Computed values

When a S atom occupying an As lattice site in Cu4SrAs2 in R-3m (substitution level 1/8) is calculated with r²SCAN, the substitutional energy is -0.28 eV.
When InGa3Se4 in P3m1 (under -1% of biaxial strain in the (0001) plane) is calculated with vdW-DF-cx, the computed max. energy gap near E_F is 0.659 eV and the computed electronic gap between occupied and empty levels is 0.659 eV.
We ran r²SCAN on an α-HAlO2(0 1 0) slab (4.3 Å thin film) and found that its electron affinity is 4.31 eV.
We ran LDA on a neutral H interstitial in spinel CdIn2O4 in Fd-3m (28-atom cell, from the pure elements) (remark: doubtful: it includes the strain energy of another functional's geometry) and found that its formation energy is 0.13 eV.